Task: estimate the DFT-PBEsol result for ZnSiN2 (No. 160) (+1.6% isotropic strain within the (0001) plane).
Answer: volume 10.8 Å³ per atom

Task: estimate the DFT-r2SCAN result for MgCu2S2 (P-4m2).
Answer: volume 17.1 Å³ per atom